First-principles data

[HSE06] GdTeSe2O in P4/nmm: total magnetic moment per atom = 1.4 μB per atom
[HSE06] Cu₂GaBTeSe₃ in No. 1: mass density = 5.724 g/cm3, mean distance to the closest neighbouring atom = 2.237 Å, lattice parameter a = 5.553 Å, lattice parameter b = 5.616 Å, lattice constant c = 6.575 Å, average distance from Se to the nearest atom = 2.084 Å
[PET-MAD-S 1.6 (machine-learned potential)] MgPbSeS in No. 1: volume per atom = 27 Å3/atom
[PBEsol] Gd3ScO in Pm-3m, +2.4% biaxial strain in the (001) plane, other dimensions held (remark: not the ground state): lowest zone-center optical phonon frequency (negative if imaginary) = 95.98 cm-1
[HSE06] In5P2As3 in I-4m2: effective mass of electrons = 0.04 mₑ
[r2SCAN] CsRbLiInH₆ in No. 156: heat of formation = -0.2 eV per atom
[PBEsol] Ti₂CGe MAX phase in No. 194, ε_biax = +0.5% in the (10-10) plane: near-Fermi-level density of states (DOS, window half-width ≈ 0.2 eV) = 0.395 states/eV per atom, strain energy Es = 0.717 meV atom⁻¹, mean biaxial stress (tension positive) = 1.725 GPa
[r2SCAN+rVV10] Mg₂PtAuGa in No. 15: near-Fermi-level density of states (DOS, window half-width ≈ 0.4 eV) = 0.294 states/eV per atom